Computed values

GeO in P4/nmm, #129 | LDA (VWN) | direction-averaged hole mass mh (harmonic mean) 1.145 m_e
SnZrSr2O6 in I4/m, #87, +2% biaxial strain in the (110) plane, other dimensions held | PBEsol (remark: doubtful) | direction-averaged hole mass mh (harmonic mean) 1.998 m_e
NaCl-type RbBr, at 3 GPa | revTPSS | direction-averaged hole mass mh (harmonic mean) 1.228 m_e
HfSe2 in I-42d | PBE (remark: doubtful) | direction-averaged hole mass mh (harmonic mean) 2.040 m_e
AlIn3Cu4O8 in P2/m, #10, +1% uniaxial strain along [001] | r2SCAN (remark: doubtful) | direction-averaged hole mass mh (harmonic mean) 1.561 m_e
Zr2SrBaO6 in Pmm2, #25, +2.4% uniaxial strain along [001] | LAK (remark: doubtful) | direction-averaged hole mass mh (harmonic mean) 1.801 m_e
SnWO5 in Cc, -1% uniaxial strain along [010] | AM05 (remark: doubtful) | direction-averaged hole mass mh (harmonic mean) 8.943 m_e
NbTaK2O6 in Pmm2, #25, +2.4% shear strain between [001] and [100] | PBE (remark: doubtful: the cells may differ in a second way, such as a distortion that only some of them made, so their differences needn't come from the stated change) | direction-averaged hole mass mh (harmonic mean) 1.562 m_e | total energy per atom referenced to zero strain 1.065 meV per atom | shear stress 1.899 GPa
AlGa5Sb6 in P3m1, #156, at 1.5 GPa | r²SCAN+rVV10 | direction-averaged hole mass mh (harmonic mean) 0.091 m_e
SnGeSi2O8 in P1, #1, +2.4% biaxial strain in the (001) plane, other dimensions held | PW91 (remark: doubtful) | direction-averaged hole mass mh (harmonic mean) 3.275 m_e
Na3BN2 in P21/c, #14, +1.6% biaxial strain in the (100) plane, other dimensions held | r2SCAN | direction-averaged hole mass mh (harmonic mean) 3.522 m_e
Sc2GeSiO7 in Cm, #8, +1.6% biaxial strain in the (001) plane | PBEsol (remark: doubtful) | direction-averaged hole mass mh (harmonic mean) 2.817 m_e
Sn2AsF in Pmn21, #31 | GLLB-SC (remark: doubtful) | direction-averaged hole mass mh (harmonic mean) 0.509 m_e
In2MgH8 in P-3m1, #164 | rev-vdW-DF2 | direction-averaged hole mass mh (harmonic mean) 1.150 m_e
TaYO4 in P21/c, #14 | r2SCAN | direction-averaged hole mass mh (harmonic mean) 3.210 m_e
SnHfS3Se in P3m1, #156 | PBE | direction-averaged hole mass mh (harmonic mean) 0.330 m_e
HfAsI in P3m1, #156 | WC | direction-averaged hole mass mh (harmonic mean) 1.025 m_e
MgZnSSe in P3m1, +2% biaxial strain in the (0001) plane, other dimensions held | PBE | direction-averaged hole mass mh (harmonic mean) 0.470 m_e | total energy per atom referenced to zero strain 6.822 meV per atom | mean in-plane stress σ∥ (positive = tensile) 2.358 GPa
GaIn3Se3S, atomically thin sheet, -2.4% biaxial strain in its plane | LDA | direction-averaged hole mass mh (harmonic mean) 0.270 m_e | total energy per atom referenced to zero strain 10.35 meV per atom | mean in-plane stress (σxx + σyy)/2 (negative in compression) -2.198 N/m
CdPO3 in R3, #146, +2.4% uniaxial strain along [0001] | PBEsol (remark: doubtful) | direction-averaged hole mass mh (harmonic mean) 5.483 m_e
Al2LuLaO6 in R32, #155, +3% biaxial strain in the (0001) plane, other dimensions held | PBE | direction-averaged hole mass mh (harmonic mean) 0.919 m_e | mean in-plane stress σ∥ (positive = tensile) 13.04 GPa
PbCs2O3 in Cmc21, #36, at 4 GPa | TPSS (remark: doubtful) | direction-averaged hole mass mh (harmonic mean) 2.721 m_e
TiBaO3 in Pm-3m, #221, on the lattice of SrTiO3 | r2SCAN (remark: doubtful) | direction-averaged hole mass mh (harmonic mean) 1.139 m_e
Pb2SnTiO6 in Pmm2, +6.75% shear strain between [100] and [001] | PBE (remark: doubtful) | direction-averaged hole mass mh (harmonic mean) 0.719 m_e
GeSi11 in Cm, #8 | r2SCAN | direction-averaged hole mass mh (harmonic mean) 0.251 m_e
WMo3Te8 in Imm2 | rVV10 | direction-averaged hole mass mh (harmonic mean) 1.440 m_e | Hill shear modulus 26.98 GPa | VRH Young's modulus 66.10 GPa | Voigt-Reuss-Hill Poisson ratio ν_VRH 0.225
In2Sc4YN7 in Cm, #8 | rSCAN (remark: doubtful) | direction-averaged hole mass mh (harmonic mean) 0.489 m_e
SnTiHf2O8 in P2, #3 | PBEsol (remark: doubtful) | direction-averaged hole mass mh (harmonic mean) 1.706 m_e
ScGe2SbS5 in P3m1 | LDA | direction-averaged hole mass mh (harmonic mean) 1.294 m_e
MoWO6 in P21, #4, +2% uniaxial strain along [100] | PBEsol (remark: doubtful) | direction-averaged hole mass mh (harmonic mean) 1.892 m_e
InAlPAs in R3m, #160, +1.6% biaxial strain in the (11-20) plane, other dimensions held | PBE | direction-averaged hole mass mh (harmonic mean) 0.151 m_e | total energy per atom referenced to zero strain 5.830 meV per atom | mean in-plane stress σ∥ (positive = tensile) 2.284 GPa
GaAlInYO6 in R3, #146, +1% biaxial strain in the (0001) plane, other dimensions held | r²SCAN+D3(BJ)-ATM | direction-averaged hole mass mh (harmonic mean) 2.268 m_e